Calculated properties

Ni(tmeda)Cl2 adsorbed on Ni/Si-terminated NiSi(111), tmeda: tetramethylethylenediamine by rev-vdW-DF2 => shortest adsorbate-to-substrate Ni–Si bond distance 2.51 Å, shortest adsorbate-to-substrate Cl–Si bond distance 2.19 Å, longest nickel-nitrogen bond length in the adsorbate 2.21 Å, longest carbon-nitrogen bond length in the adsorbate 1.49 Å, d(C–C) in the adsorbate 1.51 Å, longest nickel-chlorine bond length in the adsorbate 2.45 Å